## Ni6S2Si in I-4m2
r²SCAN results
bulk modulus K: 170 GPa

## La4MgMo2O12 in C2/m
r2SCAN+U results
enthalpy of formation: -3.06 eV/atom

## Bi2Si3O9 in P63/m
r2SCAN+rVV10 results
remark: with most of the surface rearranged
elongation of the equilibrium crystal shape: 1
ECS flatness: 1.44
fraction of the Wulff shape covered by the predominant {hkl} family: 75 %
weighted surface energy γ̄ (Wulff shape): 0.84 J/m^2
formation energy E_f of 5 nm NPs: -2.397 eV/atom
equilibrium morphology sphericity: 0.90

## Ge2TaTi2 in P4/mbm, neutral vacant Ti site, μ_Ti at the Ti-rich limit
r²SCAN results
defect formation enthalpy ΔH_f: 3.29 eV

## Li7O6Ta in P1
r²SCAN results
net spin moment: 0.00 Bohr magnetons per atom

## As2Ge2O7 in P-1
HSE06 results
net spin moment: 0.00 Bohr magnetons per atom

## LiO4Rb2V in Cmc21, H interstitial defect
the study of a defect in HSE06 (with r2SCAN's lattice and size correction) results
HSE06 donor charge transition level below the conduction band minimum: 2.29 eV
HSE06 defect acceptor level above the VBM: 4.90 eV
HSE06 ionization energy of the deepest defect level, measured from the nearer band edge: 2.29 eV
HSE06 defect formation energy of interstitial hydrogen in the +1 charge state (Fermi level at the VBM, H2 gas reservoir): -1.75 eV

## Mg2RhCu3 in R-3m
r²SCAN results
density: 6.56 g/cm^3
decomposition energy ΔE_d (compound minus competing phases): 14 meV atom⁻¹
cohesive energy E_c: 3.64 eV/atom
DOS at E_F: 0.41 per eV per atom

## defect chalcopyrite Ga2HgS4, (102) surface plane
r2SCAN+rVV10 results
remark: from the mean of two faces 0.3 eV apart
ionisation energy I at the semilocal level: 6.71 eV
depth of the conduction band minimum below the vacuum level in semilocal DFT: 4.64 eV

## Ru7Ta in P-6m2, neutral vacant Ru site
r2SCAN with the RPA's correction results
RPA-corrected E_vac (most electronegative element): 2.77 eV

## AlGe in P-1
r²SCAN results
cell volume per atom: 21.1 Å³ per atom

## HfIrNi2 in P4/mmm
r²SCAN results
cell volume per atom: 13.6 Å³ per atom